At the ωB97M-V//r2SCAN+rVV10 level, the etch step (*Si)GeCl3 + Cl2(g) → *SiCl + GeCl4(g) (Cl2 breaking the last Ge-Si back bond; once the site has reacted with 2 Cl2; Ge in place of the reacting Si atom) on Si(100)-(2×1), with one Cl on each dimer atom (1.18 nm² cell) (remark: not checked against measurements; includes the strain of a crowded layer) shows a reaction energy from the separated reactants to the separated products of -3.63 eV.

At the rev-vdW-DF2 level, AlF2* dissociation to AlF* + F* at the (111) surface of rhodium (remark: this method puts whole depositions too far uphill) shows a reaction energy for separately adsorbed reactants and products of 1.05 eV.

According to ωB97M-V//r2SCAN+rVV10, the reaction Ru(chd)(CO)3 → Ru(chd)(CO)2* + CO (Ru(chd)(CO)3 = tricarbonyl(1,3-cyclohexadiene)ruthenium) at a full inhibitor layer of (dimethylamino)trimethylsilane (bound by SiMe3(NMe2) + H* → SiC3H9* + C2H7N; 2.8 per nm²) on OH-terminated amorphous SiO2 (4.1 OH nm⁻²) (1.45 nm² supercell) (remark: not checked against measurements; a product has no bond to the surface, and might desorb; one patch of a glass that a learned potential made; the slab has a lower form) has a reaction energy from the separated reactants to the separated products of 1.04 eV.

According to optB88-vdW//r2SCAN+rVV10, the reaction N-H* + HfCl4 → N-HfCl3* + HCl at a full inhibitor layer of 1,2-ethanedithiol (bound by ethanedithiol + NH2* → C2H5S2* + NH3; 3.4 per nm²), less one molecule per cell, on amorphous Si3N4 with 4.3 NH2 and 4.3 NH per 100 Å² of surface (1.16 nm² supercell) (remark: not checked against measurements; its edge-sharing tetrahedra may be unusually reactive; one patch of a glass that a learned potential made; other bonds change too; the reference layer relaxed to a lower form; the slab has a lower form) has a reaction energy from the separated reactants to the adsorbed products of 0.04 eV and a reaction energy from the separated reactants to the separated products of 0.20 eV.

According to RPBE//r2SCAN+rVV10, the reaction C2H5O* → C2H5* + O* at a full inhibitor layer of ethanol (bound by EtOH → C2H5O* + ½ H2; 6.7 per nm²) on bare W(110) (1.48 nm² cell) (remark: r2SCAN+rVV10 missed its lab check on layers' densities and losses; the products may lie far above their lowest places) has a reaction energy to the adsorbed products of -0.83 eV.

According to rev-vdW-DF2, the elementary step SiH2N(C(CH3)(NCH3))(CH3)* → SiHN(C(CH3)(NCH3))(CH3)* + H* on the (111) surface of nickel (remark: not checked against measurements) has a reaction energy for separately adsorbed reactants and products of -0.26 eV.

According to RPBE//rev-vdW-DF2, hydrogen loss from adsorbed CH3CH2CH3 (CH3CH2CH3* → CH3CHCH3* + H*) on the Si/Ti-terminated C54-TiSi2(131) slab with bulk axes a < b < c (remark: not checked against measurements) has a reaction energy for separately adsorbed reactants and products of 0.59 eV.

At the HSE06-D3(BJ)//r2SCAN+rVV10 level, the reaction Ge-H* + GeH4 → Ge-GeH3* + H2 on germanium (100) surface, 2×1 dimer reconstruction, with one hydrogen atom on each dimer atom (1.28 nm² supercell) (remark: not checked against measurements; other bonds change too) shows a reaction energy from the separated reactants to the adsorbed products of -0.58 eV, a reaction energy from the separated reactants to the separated products of -0.53 eV and a gaseous product desorption energy of 0.05 eV.

According to optB88-vdW//rev-vdW-DF2, the reaction Ti(N(CH3)2)(NH2)(Cp)* → Ti(NH2)(Cp)* + N(CH3)2* on N/Ti-terminated TiN(100) (remark: this method puts whole depositions too far uphill) has a reaction energy for separately adsorbed reactants and products of 0.99 eV.

At the optB88-vdW//r2SCAN+rVV10 level, the reaction O-H* + MoCl5 → O-MoCl4* + HCl at a full inhibitor layer of butylphosphonic acid (bound by BuPO3H2 + OH* → PC4H10O3* + H2O; 5.6 per nm²), less one molecule per cell, on OH-covered Cu2O(100) (5.6 bridging OH per nm²), a model for native Cu oxide (1.43 nm² supercell) (remark: not checked against measurements; a surface atom is drawn up, over an unknown barrier; the reference layer relaxed to a lower form) shows a reaction energy from the separated reactants to the separated products of 0.86 eV.

According to r2SCAN+rVV10//rev-vdW-DF2, the elementary step SiHOCH3* + * → CH3O* + SiH* on Si-terminated NbSi2(10-12) (remark: not checked against measurements; the surface itself rearranges) has a reaction energy for separately adsorbed reactants and products of -0.55 eV.

At the r2SCAN+rVV10 level, the reaction [C5H7O2]* + MoCl5 → Cl* + [C5H7O2]MoCl4* at a full inhibitor layer of acetylacetone (enol) (bound by Hacac + OH* → C5H7O2* + H2O; 3.1 per nm²) on amorphous Ta2O5 with 4.7 OH per nm² (1.27 nm² cell) (remark: not checked against measurements; in the adsorbed product the ligand only bridges to the surface; one patch of a glass that a learned potential made; the slab has a lower form) shows a reaction energy from the separated reactants to the adsorbed products of -0.57 eV.